Calculations on Cd at the Pd position (Cd_Pd) in TaPd [P4/nmm] (site fraction 1/16) with r2SCAN+rVV10 yield an average DOS within approximately ±0.4 eV of the Fermi level of 0.619 states/eV per atom.